Calculated properties

formula	symmetry	case	method	remark	result
ordered Sr0.5Ca0.5Te2	P4/nbm, #125	-	AM05	doubtful: it includes the strain energy of another functional's geometry	formation energy from the elements -1.07 eV per atom
Mn5Si3-type Nb5Si3	-	Cd atom occupying a Nb lattice site (8-fold site), sublattice concentration 1/20	SCAN+rVV10	-	DOS within ~0.4 eV of E_F 0.626 states/eV per atom
Ba4PdCuZn2(11-20) surface	P-6m2, #187	4.5 Å thick	r2SCAN	doubtful	DOS within ~0.2 eV of E_F 0.795 states/eV per atom
La5Pb3Sb	P6_3/mcm, #193	Sn atom occupying a Pb lattice site, 16.7% Sn substitution	PBEsol	-	DOS within ~0.4 eV of E_F 0.998 states/eV per atom
Ba4LaSn3O12	Im-3m	neutral Ba vacancy, 40-atom cell	r2SCAN	-	DOS within ~0.4 eV of E_F 0.716 states/eV per atom
ordered Cd0.875Hg0.125S0.75Te0.25	P3m1, #156	P atom occupying a S lattice site (site 1 of 6), sublattice concentration 1/18	r2SCAN	-	lattice parameter a 4.269 Å; c 28.07 Å; average bond length at the dopant site (4 nearest neighbors) 2.506 Å; relative change in mean atomic volume -0.166 %
α-Zn3V2O8	-	Pb atom occupying a vanadium lattice site, sublattice concentration 1/4	r2SCAN+rVV10	-	total spin magnetic moment of the cell 0.960 μ_B; highest spin moment of any atom 0.176 μ_B
Ba2YS3	-	(10-10) film, about 14 Å thick (on the ordered crystal's own axes), with Sr for the outermost Ba	HSE06	-	work function 3.11 eV
TiNi2Cu(110) surface	P4/mmm, #123	10.7 Å thick	LDA	-	DOS within ~0.2 eV of E_F 0.483 states/eV per atom
TiTaPt2Al4	Pmm2, #25	neutral Al-site vacancy (site 2 of 4), 32 atoms per supercell, pure elements as reference	HSE06	doubtful: it includes the strain energy of another functional's geometry	E_f 2.37 eV
BiAlO3(001) surface	Pcca, #54	19.6 Å thick	HSE06	-	calculated band-gap energy 2.99 eV
Zr6NbRh5	Immm	(001) surface, 13.7 Å film	HISS	-	DOS within ~0.2 eV of E_F 0.479 states/eV per atom